Computed values

## Bi4SiSe7 (P-3m1), interstitial O (O_i)
the study of a defect (r²SCAN+rVV10, against HSE06's band edges) results
defect formation enthalpy at mid-gap EF under the growth conditions most favourable to the defect: 1.29 eV
ΔEf of the interstitial (EF at mid-gap, μ of the pure element): -3.19 eV

## ScTe5 (Cmcm)
r²SCAN+rVV10 results
exfoliation energy (E_exf): 17.4 meV Å⁻²
exfoliation energy excluding the vdW contribution: 4.22 meV Å⁻²